Simulation summary

crystal, case, functional, remark, pristine-wall migration barrier for the same area of wall [eV]
yttrium replacing hafnium paired with a vacancy of oxygen at the 180-degree domain wall on (010) in polar orthorhombic (Pca21) Hf₀.₅Zr₀.₅O₂, "cations ordered in alternating (001) layers, Pbca-type wall reversing the tetragonal pattern but keeping polar-layer registry, q = +1 complex involving a 3-coordinate O site, at (0, 0, 0) and (0.25, -0.25, -0.25) in the paraelectric parent cell, one per 53 Å² of wall, switching path with O going through the cation plane", r2SCAN on r2SCAN+rVV10 geometries, not checked against measurements, 0.774
O-bound H⁺ at the 180° DW on (100) in o-ZrO₂ (Pca2_1), "with the tetragonal pattern reversed and the polar layers in register, charge +1, defect at (0.25, 0.75, 0.25) of the non-polar parent's cell, 3-fold O site, one defect per 51 Å² of wall, wall moving with oxygen crossing the cation plane", LDA on r2SCAN+rVV10 geometries, not checked against measurements, 0.103
O in place of N at the 180° domain wall on (11-20) in wurtzite AlN, "the armchair inversion boundary, charge +1, one defect per 107 Å² of wall, wall moving held flat", PBEsol on r2SCAN+rVV10 geometries, not checked against measurements, 1.873
aluminum vacancy located in the (213̄0) 180° domain wall of wurtzite-structure AlN, "IDB* inversion domain boundary, kinks every 2½ unit cells, wall step by motion of these kinks, defect charge -3, 1 defect per 82 Å² of wall", PBEsol on r2SCAN+rVV10 geometries, not checked against measurements, 0.940
Y in place of Hf paired with a vacancy of O at the 180° domain wall on (010) in polar orthorhombic (Pca21) HfO2, "with the tetragonal pattern reversed and the polar layers in register, which is locally Pbca, charge +1, defect at (0, 0, 0) and (0.25, -0.25, 0.25) of the non-polar parent's cell, 3-fold O site, one defect per 53 Å² of wall, wall moving with oxygen staying in its cation tetrahedron", r2SCAN on r2SCAN+rVV10 geometries, not checked against measurements, 2.063
Al in place of Hf paired with a vacancy of O at the 180° domain wall on (010) in polar orthorhombic (Pca21) Hf0.5Zr0.5O2, "with the tetragonal pattern reversed and the polar layers in register, which is locally Pbca, cations ordered in planes that alternate along c, charge +1, defect at (0, 0, 0) and (-0.25, -0.25, -0.25) of the non-polar parent's cell, 3-fold O site, one defect per 53 Å² of wall, wall moving with oxygen crossing the cation plane", LDA on r2SCAN+rVV10 geometries, not checked against measurements, 0.766